Calculated properties

- aqueous Ge–Si hydrolysis (cluster: Ge(SiH3)2(OH)-SiH3, model for: SiGe, reagent: H2O, assisting species: H3PO4), 3 additional explicit water molecules, 1 M etchant, direct pathway without adduct formation: LC-ωPBE-D3(BJ)/SMD//B3LYP-D4 (remark: this method missed its lab check; the change with temperature is unreliable; ωB97M-V's barriers for Ge and SiGe are far above those from measured etch rates) decadic logarithm of the Eyring–Polanyi rate per bond in s⁻¹ at 80 °C with etchant at 1 mol dm⁻³ -15.1, decadic logarithm of the Eyring–Polanyi rate per bond in s⁻¹ at 160 °C with etchant at 1 mol dm⁻³ -11.7
- Sn-O bond scission of SnF3-OSi(OH)3 by water in aqueous solution, as a cluster model of Sn silicate, pure-water hydrolysis, 3 explicit water molecules added: LC-ωPBE-D3(BJ)/SMD//B3LYP-D4 (remark: this method missed its lab check; the change with temperature is unreliable; the metal has fewer neighbors than in many solids, so may react far more easily than its film; the metal may hold too few waters; ωB97M-V's barriers on metals are below measured ones; forms with a further bridge, which can be much lower, were left out) log10 of the pseudo-first-order Eyring rate constant per bond in s⁻¹ at 80 °C in pure water 2.3, log10 of the pseudo-first-order Eyring rate constant per bond in s⁻¹ at 160 °C in pure water 4.3
- H3O⁺-assisted cleavage of the Nb–N bond in NbO(OH)2-NHNbO(OH)2 (a model cluster for the oxidized niobium nitride surface) by HF in water, 3 extra explicit H2O, [preassociated etchant] = 1 M, via initial coordination of the entering group to the metal: r2SCAN-D4/SMD//B3LYP-D4 (remark: this method missed its lab check; the change with temperature is unreliable; the metal has fewer neighbors than in many solids, so may react far more easily than its film; the metal may hold too few waters; ωB97M-V's barriers on metals are below measured ones; forms with a further bridge, which can be much lower, were left out) common logarithm of the transition-state theory (TST) rate per bond per second with 1 molar pre-associated etchant at 80 °C 8.2
- F⁻-induced Ge–O bond scission in the GeO2 model cluster Ge(OGeH3)2(OH)-OGeH3 in water, 1 M etchant, 3 more waters treated explicitly, associative channel: PBE0-D3(BJ)/SMD//B3LYP-D4 (remark: this method missed its lab check; the change with temperature is unreliable) decadic logarithm of the Eyring–Polanyi rate per bond in s⁻¹ at 80 °C with etchant at 1 mol dm⁻³ -0.3